Computed values

1. tetragonal MnSi2V5 (#115), neutral vanadium-on-manganese antisite, 32-atom supercell: hybrid DFT (HSE06) density of states within about 0.4 eV of the Fermi energy 0.632 states/eV per atom
2. tetragonal GeScZn2 (#123), neutral scandium-site vacancy, 32-atom supercell: hybrid DFT (HSE06) density of states within about 0.4 eV of the Fermi energy 0.255 states/eV per atom
3. Hf8C4N (R-3m), O substituting for C (site 1 of 2), 1 in 8: DFT (r2SCAN) density of states within about 0.4 eV of the Fermi energy 0.345 states/eV per atom
4. Ta5Mo4 (P-3m1), V substituting for Ta (site 3 of 3), 1 in 20: SG4 density of states within about 0.4 eV of the Fermi energy 0.829 states/eV per atom
5. Ca2Pd2CuGe3 (Pm): DFT (r2SCAN) density of states within about 0.4 eV of the Fermi energy 0.511 states/eV per atom
6. tetragonal Bi3CuHf2 (#115), palladium incorporated on the copper sublattice, site fraction 1/4: r2SCAN+SOC density of states within about 0.4 eV of the Fermi energy 0.507 states/eV per atom
7. orthorhombic Au4Si3Sr2Zn (#21): r2SCAN+SOC density of states within about 0.4 eV of the Fermi energy 0.369 states/eV per atom
8. RuIn2 (P4/mmm), Mg substituting for In, 1 in 16: r2SCAN+SOC density of states within about 0.4 eV of the Fermi energy 0.454 states/eV per atom
9. monoclinic Ag2AlGaPt2 (#6): hybrid DFT (HSE06) density of states within about 0.4 eV of the Fermi energy 0.200 states/eV per atom
10. tetragonal Al7SiSr2 (#115): DFT (PBEsol) density of states within about 0.4 eV of the Fermi energy 0.320 states/eV per atom
11. triclinic Ir3Sc5 (#2), titanium incorporated on the scandium sublattice (site 2 of 3), site fraction 1/20: DFT (r2SCAN) density of states within about 0.4 eV of the Fermi energy 0.708 states/eV per atom
12. V2AlGa2 (P1): DFT-LDA density of states within about 0.4 eV of the Fermi energy 0.537 states/eV per atom
13. hexagonal BiInNi2 (#187), tin incorporated on the bismuth sublattice (site 1 of 2), site fraction 1/9: DFT-LDA density of states within about 0.4 eV of the Fermi energy 0.654 states/eV per atom
14. La5Ag4Al (P4/mmm), Si substituting for Al, 1 in 4: r2SCAN+D4 density of states within about 0.4 eV of the Fermi energy 0.892 states/eV per atom
15. tetragonal AuCa2Sr (#99), neutral strontium-on-calcium antisite (next to 4 Au, 8 Ca and 1 Sr), 32-atom supercell: DFT (PBEsol) density of states within about 0.4 eV of the Fermi energy 0.877 states/eV per atom
16. tetragonal NiPd9Sn2 (#123), lead incorporated on the tin sublattice, site fraction 1/4: DFT (PBEsol) density of states within about 0.4 eV of the Fermi energy 1.031 states/eV per atom, DOS spin polarization near EF -18.02 %
17. tetragonal Ge2Ni2PdRh (#99), neutral rhodium-site vacancy, 24-atom supercell: SCAN+rVV10 density of states within about 0.4 eV of the Fermi energy 0.360 states/eV per atom
18. tetragonal RhTi2 (#139), strontium incorporated on the rhodium sublattice, site fraction 1/9: r2SCAN+SOC density of states within about 0.4 eV of the Fermi energy 0.784 states/eV per atom
19. hexagonal Co4Rh (#187), ruthenium incorporated on the rhodium sublattice, 16.7% Ru-doped: DFT (r2SCAN) density of states within about 0.4 eV of the Fermi energy 0.881 states/eV per atom, DOS spin polarization near EF -52.03 %, net μ_spin per cell 47.51 μB, largest on-site spin moment 2.078 μB
20. Ni7GaP2 (I4/mmm): DFT (PBEsol) density of states within about 0.4 eV of the Fermi energy 0.536 states/eV per atom
21. HfTiF6 (Fm-3m), Cl substituting for F, 1 in 24: DFT (r2SCAN) density of states within about 0.4 eV of the Fermi energy 0.117 states/eV per atom, DOS spin polarization near EF 99.64 %, net μ_spin per cell 8 μB, largest on-site spin moment 1.484 μB
22. Mg3AuZn8 (Cm), neutral Au-on-Zn antisite (site 3 of 4), 36-atom cell: hybrid DFT (HSE06) density of states within about 0.4 eV of the Fermi energy 0.204 states/eV per atom
23. orthorhombic Al2CuIr (#67): hybrid DFT (HSE06) density of states within about 0.4 eV of the Fermi energy 0.064 states/eV per atom
24. tetragonal CoIrLaSi2 (#119): hybrid DFT (HSE06) density of states within about 0.4 eV of the Fermi energy 0.275 states/eV per atom
25. monoclinic Ag2CoY8 (#12): DFT (PBEsol) density of states within about 0.4 eV of the Fermi energy 0.981 states/eV per atom
26. orthorhombic BBaPd4 (#62): v2-sregTM density of states within about 0.4 eV of the Fermi energy 0.298 states/eV per atom
27. tetragonal Bi5Ca2In (#139), neutral calcium-on-bismuth antisite (next to 6 Bi, 4 Ca and 2 In), 32-atom supercell: DFT (r2SCAN) density of states within about 0.4 eV of the Fermi energy 0.485 states/eV per atom
28. orthorhombic Ge2LaLi (#62): AM05 density of states within about 0.4 eV of the Fermi energy 0.294 states/eV per atom
29. cubic AlCu4 (#198), lead incorporated on the aluminum sublattice, 12.5% Pb-doped: r2SCAN+SOC density of states within about 0.4 eV of the Fermi energy 0.236 states/eV per atom
30. A15 GeNb3 (#223), magnesium incorporated on the niobium sublattice, 4.17% Mg-doped: DFT (PBEsol) density of states within about 0.4 eV of the Fermi energy 0.921 states/eV per atom
31. tetragonal Al3Cu3NbTa (#99): hybrid DFT (HSE06) density of states within about 0.4 eV of the Fermi energy 0.399 states/eV per atom
32. AlCV2 MAX phase: SOGGA density of states within about 0.4 eV of the Fermi energy 0.526 states/eV per atom